Computed values

compound & symmetry & case & functional & remark & result & expt. \\
\hline
TaTe$_4$Ti & P$\bar{3}$m1 & neutral tellurium vacancy defect (Vac$_{Te}$) (next to 3 Ta), relative to the pure elements, supercell of 24 atoms & PBE+D3(BJ) & - & E$_f$ 2.85 eV & - \\
NbW2CN2 & C2 & (100) surface, 6.1 Å film & DFT-r2SCAN & - & DOS within ~0.2 eV of E$_F$ 0.436 states/eV per atom & - \\
O$_4$SnTi & I$\bar{4}$m2 & - & DFT-PBE & - & calculated density 4.896 g/cm3; nearest-neighbor distance averaged over all atoms 2.002 Å; average nearest-neighbor distance around Sn (CN = 6) 2.068 Å; average nearest-neighbor distance around Ti (CN = 6) 1.996 Å & - \\
In2GaAlP4 & Cm & (010) surface, 4.0 Å film & DFT-PBE & doubtful: it includes the strain energy of another functional's geometry & surface energy σ 0.53 J/m^2 & - \\
ordered Zr$_{0.5}$Ti$_{0.5}$H$_2$ & C2/m & hafnium dopant on a zirconium site (Hf$_{Zr}$), 1 out of 4 & MS2 & - & DOS within ~0.4 eV of E$_F$ 0.299 states/eV per atom & - \\
AgBr$_4$Ga & C2/m & - & PBE+D3(BJ) & - & heat of formation -0.78 eV/atom & - \\
Si2GeSn & P3m1 & (11-20) surface, 6.1 Å film, hydrogen-capped & DFT-PBE & - & film thickness t between the outermost non-hydrogen atom centers 4.334 Å; shortest distance between non-H atoms 2.371 Å & - \\
MoGe2 & Pnma & (100) surface, 6.3 Å film & DFT-PBEsol & - & WF 4.81 eV & - \\
L12 NbRu$_3$ (111) surface & - & 6.7 Å thick film & MACE-MPA-0 (machine-learned potential) & - & surface energy σ 2.29 J/m^2 & - \\
MnS & R$\bar{3}$m & neutral sulfur vacancy defect (Vac$_{S}$), 28-atom simulation cell & PBEsol+U & - & net spin magnetisation per cell 0.000 Bohr magnetons; maximum local spin moment 4.467 Bohr magnetons & - \\
TiVSi4 & F222 & - & DFT-PBE & - & DOS within ~0.2 eV of E$_F$ 0.327 states/eV per atom & - \\
CGeSi$_2$ & R3m & arsenic dopant on a carbon site (As$_{C}$), 1 out of 7 & DFT-PBEsol & - & DOS within ~0.4 eV of E$_F$ 0.211 states/eV per atom & - \\
ordered PbZr$_{0.5}$Ti$_{0.5}$O$_3$ & P4mm & nitrogen dopant on an oxygen site (N$_{O}$) (next to 1 Zr), 1 out of 18 & r²SCAN+rVV10 & doubtful: it includes the strain energy of another functional's geometry & ΔE$_{sub}$ 5.46 eV & - \\
W2SSe3 & P3m1 & neutral Se-on-W antisite (next to 6 Se), 24-atom cell, from the pure elements & PET-OMat-S+D3(BJ) (machine-learned potential) & - & E$_f$ 4.38 eV & - \\
ordered Ga$_{0.5}$Al$_{0.5}$N & - & (11-20) film, thickness of about 8 Å, with substitution of the outermost Ga by B & DFT-r2SCAN & - & E$_{vac}$ − E$_{CBM}$ 2.83 eV & - \\
thortveitite-type As$_2$Mg$_2$O$_7$ (110) surface & C2/m & 5.1 Å thick film & DFT-r2SCAN & doubtful: the cells may differ in a second way, such as a distortion that only some of them made, so their differences needn't come from the stated change & valence band maximum below the vacuum level 8.05 eV & - \\
BVS4 & I-4 & Mo substituting for V, 1 in 5 & DFT-PBE & doubtful: it includes the strain energy of another functional's geometry & ΔE$_{sub}$ 0.74 eV & - \\
stishovite (O$_2$Si) & - & (100) slab, 18.9 Å thick film & DFT-PBEsol & - & surface energy σ 1.31 J/m^2 & O2Si (amorphous): mean surface energy = 0.259 J/m² (296 K, surface in air, HF solution calorimetry) \\
Al6VGaO12 & R3 & - & DFT-PBEsol & - & net spin moment 0.10 μB per atom & - \\
Zr3TaC4 & Pm-3m & - & DFT-PBE & - & DOS within ~0.4 eV of E$_F$ 0.217 states/eV per atom & - \\
Br$_2$I$_4$Na$_2$Re & - & sheet & DFT-PBE & - & maximum local spin moment 2.316 Bohr magnetons & - \\
ordered Cd$_{0.5}$Hg$_{0.5}$S (11$\bar{2}$0) surface & P3m1 & 4.2 Å thick film & DFT-r2SCAN & - & E$_{vac}$ − E$_{CBM}$ 4.00 eV & - \\
Cr2AsSb & Pmn21 & (100) surface, 3.6 Å film & DFT-PBEsol & - & DOS within ~0.2 eV of E$_F$ 0.535 states/eV per atom; near-E$_F$ spin polarization 15.68 %; maximum local spin moment 2.743 Bohr magnetons & - \\
Co$_2$FeTi & Fm$\bar{3}$m & - & DFT-r2SCAN & - & net spin moment 1.41 μB per atom & - \\